Calculated properties

Tricarbonyl(1,3-cyclohexadiene)ruthenium adsorbed on methylated amorphous SiO2 with 2.8 Si-CH3/nm² and 1.4 OH/nm² (model of SiOCH) (supercell area of 1.45 nm²) was studied in transition-state theory on r2SCAN+rVV10 (remark: not checked against measurements; one patch of a glass that a learned potential made; the slab may have a lower form), where its activation energy of non-dissociative desorption at 250 °C (Arrhenius) equals 0.57 eV, its base-10 logarithm of the Arrhenius A factor for non-dissociative desorption in s⁻¹ at 250 °C equals 18.3, its log10(k_des/s⁻¹) for molecular desorption at 150 °C equals 11.5 and its log10(k_des/s⁻¹) for molecular desorption at 250 °C equals 12.8.